DFT results

InGeNbO6 (P42nm) by r2SCAN -> atomic volume 11.2 Å³ per atom
SrCuAs (I41md) by r2SCAN -> atomic volume 22.3 Å³ per atom
La2MgZrO6 (No. 148) by r2SCAN -> atomic volume 13.2 Å³ per atom
LaCo3Ni2 (No. 191) by r2SCAN -> atomic volume 14.3 Å³ per atom
Na2EuF6 (No. 38) by r2SCAN -> atomic volume 12.2 Å³ per atom
Ba2Au2Bi3 (No. 12) by r²SCAN+rVV10 -> atomic volume 30.5 Å³ per atom
Co4Ni15Pt (No. 123) by r2SCAN -> atomic volume 10.9 Å³ per atom
Y6Ni2Zn (No. 71) by r2SCAN -> atomic volume 24.7 Å³ per atom
Sc2NiGa (No. 123) by r2SCAN -> atomic volume 17.1 Å³ per atom
Sr2Ag4Zn3Al (P-4m2) by r2SCAN -> atomic volume 21.8 Å³ per atom
Ti10GeSb6 (P-31m) by r2SCAN -> atomic volume 18.3 Å³ per atom
V2ZnGa (No. 123) by r2SCAN -> atomic volume 14.0 Å³ per atom
CuMn2Te4 (No. 227) by r²SCAN+rVV10 -> atomic volume 25.3 Å³ per atom
LaNi4Zn (No. 187) by r2SCAN -> atomic volume 14.5 Å³ per atom
C10H8CdN6S2 (Cmce) by r²SCAN+rVV10 -> atomic volume 11.9 Å³ per atom
Cr2MnIrN (No. 25) by r2SCAN -> atomic volume 12.0 Å³ per atom